{"compound": "Sr6ZrO8", "space_group": "#225", "method": "HSE06", "lattice thermal conductivity (LTC) along the highest-LTC direction, HSE06-BTE, 300 K [W m⁻¹ K⁻¹]": 4.46}
{"compound": "TaIr", "space_group": "Pmma", "system": "(311) surface", "method": "r²SCAN", "remark": "perhaps lowered by a distortion", "surface formation energy [J m⁻²]": 2.57}